DFT results

Calculations on a slab cut parallel to the (010) plane of ZnCo2Hf2 (slab thickness of about 10 Å, surface indexed in the ordered cell) with PBEsol yield a mean density of states in a window of roughly ±0.2 eV centred on E_F of 0.822 states/eV per atom.